* Si(001)-2×1 with adsorbed H on all spectator sites, band of the antisymmetric Si-H stretch of SiH2 bonded to Cl and Ge (one mode per cell) at the reacting site after the step SiH2Cl2(g) → SiH2Cl* + Cl* (at the two atoms of one dimer (bare Si and bare Ge)), cell covering 2.4 square nanometres: rev-vdW-DF2 (remark: the product may have lower forms) harmonic wavenumber 2139 cm-1
* α-cristobalite SiO2(101) with 4.9 single silanols per nm², band of the bend of CH bonded to two C and Hf (mixed with the C-C stretch of CH bonded to two C and Hf; the 4th highest in wavenumber of 6 such; 2 modes per cell) at the reacting site after the step O-Hf(C5H5)(NMe2)2* → O-HfH(C5H5)(NMe2)* + MeN=CH2 (earlier: HfCp(NMe2)3 binds at O-H and loses NMe2 as HNMe2), 1.6 nm² cell: rev-vdW-DF2 (remark: such values missed their lab check in r2SCAN+rVV10; the product may have lower forms) harmonic wavenumber (intensity-weighted mean) 1002 cm-1